Calculated properties

At the DFT-r2SCAN level, a Zn atom (neighbours O at 1.92, 2.05 and 2.12 Å; H at 1.63 Å; nearest metal Zn at 2.95 Å; 1.63 Å from the defect) at an O vacancy holding one H (charge +1; as H on metal; the missing O was bonded to 4 Zn; nearest metals Zn at 1.8 Å, Zn at 1.9 Å, Zn at 2.6 Å, Zn at 2.7 Å and Zn at 3.1 Å) in a-GaZnO (Ga:Zn = 1:5) (remark: such values missed their lab check; a learned potential made the glass) shows a zinc-67 quadrupolar coupling C_Q of 22.4 MHz and a quadrupole asymmetry parameter η of 0.76. According to ωB97M-V/C-PCM//B3LYP-D4, the aqueous oxidation of the Si-As bond of SiF3-AsH2 (a cluster model of arsenic-doped silicon) by HO2⁻ (3 further explicit waters, etchant at 1 mol/L, an alternative to the lowest path found, multistep oxidation) (remark: this method missed its lab check; rough, as a constrained structure stands in for a saddle) has a Gibbs energy of activation at 25 °C taken as the largest increase from the reactants or any preceding minimum of 67.0 kJ/mol. According to DFT-r2SCAN, an O atom (bonded to 1 In and 2 Ga; 2.50 Å from the defect) at interstitial H (charge -1; as H on metal; nearest metals In at 1.8 Å, Ga at 2.3 Å, Ga at 2.5 Å, In at 3.0 Å and In at 3.1 Å) in a-InGaO (In:Ga = 1:2) (remark: not checked against measurements; a learned potential made the glass; usually not the lowest form at this charge; without the cell's charged background, about 0.2 eV higher per unit of positive charge; with the core hole its sign may differ) has an O 1s binding energy shift without final-state effects, relative to the O average in the defect-free film of 0.43 eV and an initial-state oxygen 1s core-electron binding energy minus that of the same atom without the defect of -0.17 eV. According to PW6B95-D3(BJ)//ωB97X-D3(BJ), the protolytic elimination of CH$_{4}$ from In(CH$_{3}$)(OH)$_{2}$ + H$_{2}$O to form In(OH)$_{3}$ in the gas phase has an enthalpy of reaction at 298 K of -31.7 kJ/mol. According to r2SCAN+rVV10, polar orthorhombic (Pca21) Hf0.5Zr0.5O2 with Si on 3.12% of the cation sites and Ce on 3.12% of the cation sites (stress-free, one quasi-random Hf15Zr15SiCeO64 cell, uniform polarization reversal with the polar and spacer layers swapping roles) (remark: another path to the same state is lower) has a volume per cation at the transition state of 35.60 Å^3 and a computed energy gap (at the transition state) of 2.50 eV. At the transition-state theory on r2SCAN+rVV10 level, one HF molecule in bond-switching model of amorphous SiO$_{2}$ at normal density (at one cell's bottleneck, in a ring of 7 Si and 7 O atoms, centred 2.41 Å from the nearest atom of the undisturbed glass, closest contact H to O 1.66 Å) (remark: not checked against measurements; the glass is a bond-switching model; may hold only below about 10^3 Pa; uncertain by an order of magnitude or more; a real film may be far more permeable) shows a log_10 of the 25 °C dilute-gas permeability through that cell, expressed in mol s⁻¹ m⁻¹ Pa⁻¹ of -12.6. According to DFT-r2SCAN, Ta substituting for Si at the coincidence interface of Si-terminated CoSi2(111) with β-Si3N4(0001) (one solute atom per 0.49 nm², matched at 4:1 surface cells, rotated by 0°, Si3N4 strained by -1.2% and -1.2%) (remark: this method missed its lab check; an idealized interface, with no sites tried inside the Si3N4; depends on the coverage, as the cell is narrow; the fracture surfaces are metastable) has a Rice-Wang change in work of separation per solute atom, solute on the CoSi$_{2}$ fracture surface (negative if embrittling) of -0.23 eV and a change in interfacial work of separation ΔW$_{sep}$ per area, solute on the CoSi$_{2}$ side after fracture of -0.08 J/m2. According to r2SCAN+rVV10, Ta(110)-supported Nb5 cluster (most stable configuration found, no reaction with the surface) (remark: this method missed its lab check) has a binding energy per atom relative to isolated adatoms (positive = bound) of 0.56 eV, an adatom detachment energy (one atom, final state an isolated adatom) of 0.76 eV, an E$_{f}$/atom, referenced to the bulk metal of 0.39 eV, an average binding energy per atom of the supported cluster, free-atom reference (positive = bound) of 6.37 eV and a fragmentation energy into adsorbed clusters of 3 and 2 atoms of 0.99 eV. According to HISS, a manganese dopant on a titanium site ($\mathrm{Mn_{Ti}}$) in rutile titanium dioxide (spin magnetic moments of 4 and 5 μB in charge states -1 and -2, respectively) (remark: depends on the cell's size; the host also self-traps holes; such values missed their lab check) has a vertical optical emission energy, defect to valence band, charge -2 before capture of 1.27 eV. At the r2SCAN+rVV10 level, the band of the Mo-N stretch of N bonded to Mo and Si (mixed with the Si-N stretch of N bonded to Mo and Si; twist of NH2 bonded to two Si; one mode per cell) at the reacting site before the step N-MoCl4* + NH3 → N-MoCl3(NH2)* + HCl (earlier: MoCl5 binds at N-H and loses Cl as HCl; one surface proton had also moved) on β-Si3N4(0001) with 6.0 NH2 and 6.0 NH per nm² (1.5 nm² cell) (remark: such values missed their lab check in r2SCAN+rVV10) shows a harmonic frequency ω of 1093 cm⁻¹. At the DFT-r2SCAN level, an O atom (bonded to 2 In and 2 Zn; 2.80 Å from the defect) at interstitial H (charge -1; as a hydroxyl; nearest metals In at 2.5 Å, In at 2.5 Å, Zn at 2.5 Å, In at 2.6 Å and In at 2.7 Å) in amorphous 5:1:3 indium-gallium-zinc oxide (remark: such values missed their lab check; a learned potential made the glass; it may ionize in a larger cell; metals trap two of the electrons, and in HSE06 such forms are almost never as stable as charge +1; includes a lasting rearrangement of the glass) shows a nuclear quadrupole coupling constant C_Q of ¹⁷O of 2.85 MHz and a quadrupole asymmetry parameter η of 0.80. According to r2SCAN+rVV10//rev-vdW-DF2, the dissociation of adsorbed Si$_{2}$Cl$_{6}$ into adsorbed SiCl$_{2}$SiCl$_{3}$ and adsorbed Cl on the Si-terminated (10$\bar{1}$2) surface of NbSi$_{2}$ precovered with 7.8 Cl per nm² (slab cell with a surface area of 1.53 nm²) (remark: the same calculation in rev-vdW-DF2 missed its lab check on clean surfaces' barriers; the surface itself rearranges; counts from the reactant's rearranged layer; only an estimate, as no saddle converged; it binds differently on the clean surface) has a difference in gas-referenced transition-state energy between the covered and clean surfaces (covered − clean) of 2.24 eV.